{"compound": "monoclinic CoPdNi2", "space_group": "Cm", "method": "r2SCAN", "N(E) within ~0.4 eV of E_F [states/eV per atom]": 1.052, "spin polarization P close to the Fermi level [%]": -67.39, "largest on-site spin moment [Bohr magnetons]": 2.077}
{"compound": "cubic Ti3Sn", "space_group": "Pm-3n", "system": "neutral Ti-site vacancy (VTi), 32-site supercell", "method": "r2SCAN", "N(E) within ~0.4 eV of E_F [states/eV per atom]": 1.366}
{"compound": "monoclinic La4As3Se", "space_group": "P2/c", "system": "neutral As-site vacancy (VAs) (site 1 of 3), 32-site supercell", "method": "HISS", "N(E) within ~0.4 eV of E_F [states/eV per atom]": 0.275}
{"compound": "orthorhombic TaRuP", "space_group": "Pnma", "system": "Cr on the Ru site (CrRu), 1 of 8 replaced", "method": "PBEsol", "N(E) within ~0.4 eV of E_F [states/eV per atom]": 0.465}
{"compound": "β-NiMn", "method": "AM05", "N(E) within ~0.4 eV of E_F [states/eV per atom]": 0.750, "spin polarization P close to the Fermi level [%]": -45.89, "largest on-site spin moment [Bohr magnetons]": 3.397}
{"compound": "Sc4Co3RuC8", "space_group": "I-42m", "method": "r2SCAN", "N(E) within ~0.4 eV of E_F [states/eV per atom]": 0.353, "alloy formation enthalpy from the P4/nmm parent compounds ScRuC2 and ScCoC2 [meV/atom]": 5.226}
{"compound": "monoclinic YPd4Zn8", "space_group": "C2/m", "system": "neutral Zn-site vacancy (VZn) (site 2 of 4), 26-site supercell", "method": "HSE06", "N(E) within ~0.4 eV of E_F [states/eV per atom]": 0.366}
{"compound": "YHfCo4", "space_group": "F-43m", "system": "neutral Co vacancy, 24-atom cell", "method": "MS-PBEl", "N(E) within ~0.4 eV of E_F [states/eV per atom]": 0.764, "spin polarization P close to the Fermi level [%]": -22.11, "total magnetic moment per cell [Bohr magnetons]": 12.85, "largest on-site spin moment [Bohr magnetons]": 1.196}
{"compound": "orthorhombic VRh", "space_group": "Cmmm", "method": "SG4", "N(E) within ~0.4 eV of E_F [states/eV per atom]": 0.925}
{"compound": "monoclinic SnHfNb2S8", "space_group": "P2/m", "system": "neutral S-site vacancy (VS) (next to 1 Hf and 2 Nb), 24-site supercell", "method": "v2-sregTM", "N(E) within ~0.4 eV of E_F [states/eV per atom]": 0.378}
{"compound": "tetragonal TaRuCu2", "space_group": "I4/mmm", "system": "Mo on the Ru site (MoRu), 1 of 9 replaced", "method": "HSE06", "N(E) within ~0.4 eV of E_F [states/eV per atom]": 0.344}
{"compound": "cubic Pt3Al", "space_group": "Pm-3m", "system": "Pd on the Pt site (PdPt), 1 of 24 replaced", "method": "MVS", "N(E) within ~0.4 eV of E_F [states/eV per atom]": 0.608}